Computed values

Crystal, Space group, Functional, Remark, Result
monoclinic InAl2CrS6, No. 15, r²SCAN, -, mean Bader basin volume (In) 14.9 Å³; mean Bader basin volume (Al) 5.3 Å³; mean Bader basin volume (Cr) 10.1 Å³; mean Bader basin volume (S) 27.7 Å³
monoclinic Rb2Er2ZrS6, No. 12, HSE, 4f levels left out, calculated least direct gap 3.16 eV
rhombohedral KTl2In3F12, No. 166, r²SCAN, -, electron mass (in the ab plane) 0.76 m_e; electron mass (along c) 0.63 m_e
L21 Ni2FeGa, -, r²SCAN, -, "electrons per atom (filled shells, Ni 3d) 8.9; band centre from the Fermi level (filled shells, Ni 3d) -2.27 eV; electrons per atom (filled shells, Fe 3d) 6.6; band centre from the Fermi level (filled shells, Fe 3d) -3.55 eV; electrons per atom (filled shells, Ga 4s) 1.3; band centre from the Fermi level (filled shells, Ga 4s) -7.88 eV"